Computed values

formula & space group & case & functional & result \\
\hline
wurtzite GaN & - & (Fe_Ga + F_N) complex, charge +1, spin 2, about Cs symmetry, nucleus: N with 3 Ga at 1.91 to 1.94 Å and 1 Fe at 1.95 Å, 1.95 Å from the atom with the most spin & DD-PBE0 on HSE06 geometries & ¹⁴N isotropic hyperfine coupling constant 2.16 MHz; ¹⁴N anisotropic hyperfine constant b (A∥ = a + 2b) 0.55 MHz; ¹⁴N quadrupole coupling constant e²qQ/h -1.18 MHz; net spin within the atom's Voronoi cell 0.099 electrons \\
MgO & Fm-3m & B on Mg's site next to Na on Mg's site, charge +1, spin 1/2, about C1 symmetry, nucleus: Mg with 6 O at 2.02 to 2.12 Å, 2.11 Å from the atom with the most spin & DD-PBE0 on HSE06 geometries & net spin within the atom's Voronoi cell 0.004 electrons \\